Computed values

Hf2PdTe3Se3 (R3)
functional: rVV10
G_VRH: 13.15 GPa
Hill Young's modulus E_H: 34.52 GPa
C11: 68.13 GPa
C12: 27.10 GPa
C13: 16.39 GPa
C33: 36.88 GPa

tetragonal Ti3NbC2N2 (I4/mmm)
functional: PET-OMAD-S (machine-learned potential)
formation enthalpy: -1.37 eV/atom

cubic SnZr3H (Pm-3m)
functional: HSE06
remark: doubtful: the cell is unstable against strain in DFT
C11: 114.2 GPa
C12: 119.2 GPa
C44: 84.49 GPa

orthorhombic OsMn2Si (Pmmm), +2.4% biaxial strain in the (100) plane, other dimensions held
functional: OFR2
remark: doubtful
density of states within about 0.2 eV of the Fermi energy: 0.425 states/eV per atom
avg. Fermi velocity v_F: 2.984 10⁵ m/s
spin polarization ratio near the Fermi energy: 95.95 %
maximum local spin moment: 3.014 Bohr magnetons
energy relative to the unstrained structure: 22.42 meV per atom
mean in-plane stress (negative in compression): 12.07 GPa